According to hybrid DFT (HSE06), La on Zr's site next to La on Zr's site in ZrSiO4 in I41/amd (charge +2, spin 2, about C2 symmetry, nucleus: O with 1 Si at 1.60 Å, 1 Zr at 2.15 Å and 1 La at 2.46 Å, 2.4 Å from the atom with the most spin, mean of 2 alike) (remark: the defect's images may have set the spin's place) has a ¹⁷O principal hyperfine coupling constant (smallest in magnitude) of 2.91 MHz, a ¹⁷O A-tensor eigenvalue of intermediate magnitude of 3.08 MHz, a ¹⁷O A-tensor eigenvalue of largest magnitude of -11.1 MHz and an A_iso^core(¹⁷O) of 3.95 MHz. At the HSE06 on r²SCAN geometries level, an O atom (bonded to 4 In; 3.97 Å from the defect) at interstitial H (charge +1; as a hydroxyl; nearest metals In at 2.6 Å, In at 2.7 Å, In at 2.7 Å, In at 2.9 Å and In at 2.9 Å) in a-In₂O₃ (remark: such values missed their lab check; a learned potential made the glass) shows a NQCC C_Q for ¹⁷O of -1.24 MHz. According to hybrid DFT (HSE06), N on O's site next to Sc on Zr's site in monoclinic ZrO2 in P21/c (charge +1, spin 1/2, on the O site with 3 Zr at a mean 2.09 Å, about C1 symmetry, nucleus: Zr with 6 O at 2.06 to 2.27 Å and 1 N at 2.25 Å, 2.25 Å from the atom with the most spin) (remark: the isotropic part is numerically unsure by about 3 MHz; the isotropic part lacks core polarization) has a ⁹¹Zr Fermi contact term A_iso of 11.3 MHz. According to hybrid DFT (HSE06), a Ti atom occupying a Hf lattice site adjacent to a Si atom occupying a Hf lattice site (Ti_Hf–Si_Hf) in monoclinic HfO₂ (charge -1, spin 1/2, about C1 symmetry, nucleus: Hf with 7 O at 2.06 to 2.24 Å, 3.34 Å from the atom with the most spin) (remark: hardly checked against measurements for such a metal; the isotropic part lacks core polarization) has a Hf-177 isotropic HFCC of 4.50 MHz and a dipolar ¹⁷⁷Hf hyperfine coupling constant T (A∥ = a_iso + 2T) of -0.15 MHz. At the DFT (r2SCAN) level, interstitial S in PtAl2 in Fm-3m (most stable site, S takes a site of Pt and pushes that atom out, S next to 8 Al, host Pt displaced off the lattice sites) shows a lowest of the three local vibrational mode energies of S (host atoms fixed) of 22 meV, a second-lowest of the three local vibrational mode energies of S (host atoms fixed) of 22 meV and a ħω_max of the three S modes (fixed host) of 26 meV. At the r²SCAN-D4//ωB97X-D3(BJ) level, the metathesis reaction RhCl(PF₃)₂ + SiH₂I₂ → RhI(PF₃)₂ + SiH₂ClI in the gas phase (remark: not checked against measurements; the saddle lies below the separated products) shows a 298 K activation enthalpy for the singlet channel measured from the separated-reactant asymptote of -58.5 kJ mol⁻¹. According to harmonic transition-state theory on r²SCAN+rVV10//rev-vdW-DF2, the reaction ZrHCpCl2* + H* → ZrCpCl2* + H2* on Al-terminated D023-ZrAl3(110) (remark: the same calculation in rev-vdW-DF2 missed its lab check on barriers) has a log10 kb (s⁻¹ per site, unit coverages) at 300 °C of 3.9. At the hybrid DFT (HSE06) level, H at an interstitial site adjacent to a Ca atom occupying an Al lattice site (Hᵢ–Ca_Al) in wurtzite AlN in P6₃mc (charge +1, spin 1/2, about C1 symmetry, nucleus: Ca with 5 N at 2.17 to 2.86 Å, part of the defect, 2.24 Å from the atom with the most spin) (remark: the isotropic part lacks core polarization) shows an a_iso for calcium-43 of -23.8 MHz and an anisotropic ⁴³Ca hyperfine constant b (A∥ = a + 2b) of -6.85 MHz. According to G0W0@ωB97X-D3(BJ)//ωB97X-D3(BJ), gaseous CoI3 (name: cobalt triiodide) (remark: not checked against measurements) has a binding energy of occupied level 7, counted from the highest, with levels of like energy grouped of 10.5 eV, a binding energy of occupied level 8, counted from the highest, with levels of like energy grouped of 10.7 eV, a binding energy of occupied level 9, counted from the highest, with levels of like energy grouped of 11.2 eV, a binding energy of occupied level 10, counted from the highest, with levels of like energy grouped of 11.3 eV, a binding energy of occupied level 11, counted from the highest, with levels of like energy grouped of 11.4 eV and a binding energy of occupied level 12, counted from the highest, with levels of like energy grouped of 12.3 eV. According to r²SCAN+rVV10, GaMe3 adsorbed on 4H-SiC(000-1), with one H on each top C atom (coverage 1.02 per nm², intact) has a nearest nonbonded approach of adsorbate Ga to surface H of 2.93 Å. According to rev-vdW-DF2, CH₂CH adsorbed on the Ir(100) surface (remark: this method missed its lab check; some starts fell apart, so it may be short-lived) has a formation energy referenced to gas-phase CH₄ and H₂ of 0.91 eV. At the DFT (r2SCAN) level, a Si atom occupying a Ga lattice site adjacent to an Al atom occupying a Ga lattice site (Si_Ga–Al_Ga) in wurtzite GaN (q = +1) shows a Bader charge of one N atom 3.3 Å from the defect center of -1.80 e, a Bader charge of one Ga atom 3.5 Å from the defect center of 1.62 e and a mean Bader charge on 2 Ga atoms at 4.2 Å from the defect centre of 1.62 e. According to DFT (r2SCAN), an O atom (neighbours In at 2.12 Å (which has 6 O), In at 2.14 Å (5 O), In at 2.17 Å (6 O), In at 2.29 Å (6 O)) in amorphous In-Ga-Zn oxide (In:Ga:Zn = 4:1:1) (defect-free, quenched sample 5) (remark: not checked against measurements; a learned potential made the glass) has an O 1s XPS binding energy shift (initial-state approximation) referenced to the mean of all O sites in the defect-free film of 0.16 eV. According to r²SCAN on HSE06 geometries, a Cr atom occupying a Ti lattice site (Cr_Ti) in rutile (TiO₂) (charge 0, spin 1, about C2 symmetry, nucleus: O with 2 Ti at 1.90 to 1.91 Å and 1 Cr at 2.08 Å, 2.08 Å from the atom with the most spin) has a ¹⁷O CQ of -2.14 MHz and a local spin population from Voronoi analysis of -0.005 electrons. According to HSE06 on r²SCAN geometries, an O atom (bonded to 1 In and 2 Ga; 3.19 Å from the defect) at an O vacancy (charge +2; the missing O was bonded to 1 In and 2 Ga; nearest metals Ga at 2.0 Å, Ga at 2.3 Å, In at 2.5 Å, Ga at 2.9 Å and Ga at 3.1 Å) in amorphous In-Ga oxide (In:Ga = 1:2) (remark: such values missed their lab check; a learned potential made the glass) has a NQCC C_Q for ¹⁷O of 6.59 MHz. At the r²SCAN molecular dynamics level, the recoil ejection of Ti from the surface of bare TiN(100) modified by 2:1 O-for-N replacement (11.2/nm²) (11.6 eV primary knock-on atom Ti, 0.44 Å deeper than the outermost atom, 5 Ti–O bonds to the slab, directed along the normal toward vacuum, 0.71 nm² cell, 0 K, one simulation) shows a sphere-integrated magnetic moment on the Ti after 90.08 fs of 2.29 Bohr magnetons, a sphere-integrated magnetic moment on the Ti after 118.15 fs of 2.40 Bohr magnetons and a sphere-integrated magnetic moment on the Ti after 157.45 fs of 2.47 Bohr magnetons.